First-principles data

NiCo<sub>2</sub>Hf (P4/mmm, No. 123) | r²SCAN | abs(C<sub>Q</sub>) for Co 32.6 MHz | highest NQR transition frequency for Co 6.97 MHz | main component V<sub>zz</sub> of the EFG tensor at Ni -2.66 ×10²¹ V/m² | asymmetry parameter of the electric field gradient at Ni 0.00 | abs(C<sub>Q</sub>) for Ni 10.4 MHz | highest NQR transition frequency for Ni 5.22 MHz
GaCsH<sub>4</sub> (Pnma, No. 62) | r²SCAN | abs(C<sub>Q</sub>) for Ga 6.38 MHz | highest NQR transition frequency for Ga 3.23 MHz
NaGeSbO<sub>5</sub> (C2/c, No. 15) | r²SCAN | abs(C<sub>Q</sub>) for Ge 11.4 MHz | highest NQR transition frequency for Ge 1.88 MHz | main component V<sub>zz</sub> of the EFG tensor at Sb -7.53 ×10²¹ V/m² | asymmetry parameter of the electric field gradient at Sb 0.56 | abs(C<sub>Q</sub>) for Sb 98.8 MHz | highest NQR transition frequency for Sb 28.1 MHz
NbTa<sub>2</sub>Sb (P4<sub>2</sub>/mmc, No. 131) | r²SCAN | abs(C<sub>Q</sub>) for Nb 3.84 MHz | highest NQR transition frequency for Nb 0.640 MHz | main component V<sub>zz</sub> of the EFG tensor at Sb 1.69 ×10²¹ V/m² | asymmetry parameter of the electric field gradient at Sb 0.59 | abs(C<sub>Q</sub>) for Sb 22.2 MHz | highest NQR transition frequency for Sb 6.29 MHz
Sc2TiS4 (C2/m) | r²SCAN | abs(C<sub>Q</sub>) for Ti 25.2 MHz | highest NQR transition frequency for Ti 5.25 MHz
tetragonal Cu₃LiRb₄F₁₂ (I4/mmm, tetragonal) | r²SCAN | abs(C<sub>Q</sub>) for Li 0.106 MHz | highest NQR transition frequency for Li 0.053 MHz
HgBaSbH (P3m1, No. 156) | r2SCAN+rVV10 | abs(C<sub>Q</sub>) for Sb 304 MHz | highest NQR transition frequency for Sb 91.1 MHz | main component V<sub>zz</sub> of the EFG tensor at H 0.25 ×10²¹ V/m² | asymmetry parameter of the electric field gradient at H 0.00 | abs(C<sub>Q</sub>) for H 0.017 MHz | highest NQR transition frequency for H 0.013 MHz
LiIn2CrBr6 (P21/c) | r2SCAN+U+rVV10 | abs(C<sub>Q</sub>) for In 34.9 MHz | highest NQR transition frequency for In 5.62 MHz | main component V<sub>zz</sub> of the EFG tensor at Cr -0.165 ×10²¹ V/m² | asymmetry parameter of the electric field gradient at Cr 0.95 | abs(C<sub>Q</sub>) for Cr 0.597 MHz | highest NQR transition frequency for Cr 0.340 MHz
AlGa<sub>2</sub>Ti<sub>3</sub> (Cmmm, No. 65) | r²SCAN | abs(C<sub>Q</sub>) for Al 10.0 MHz | highest NQR transition frequency for Al 3.00 MHz
Al<sub>2</sub>Au<sub>3</sub>Pd<sub>3</sub> (P-62m, No. 189) | r²SCAN | abs(C<sub>Q</sub>) for Al 4.46 MHz | highest NQR transition frequency for Al 1.34 MHz
K2ZnI2Br2 (Ama2) | r2SCAN+rVV10 | abs(C<sub>Q</sub>) for I 514 MHz | highest NQR transition frequency for I 154 MHz
LaCuAsO (P4/nmm) | r²SCAN | abs(C<sub>Q</sub>) for Cu 3.20 MHz | highest NQR transition frequency for Cu 1.60 MHz | main component V<sub>zz</sub> of the EFG tensor at O 0.85 ×10²¹ V/m² | asymmetry parameter of the electric field gradient at O 0.00 | abs(C<sub>Q</sub>) for O 0.523 MHz | highest NQR transition frequency for O 0.157 MHz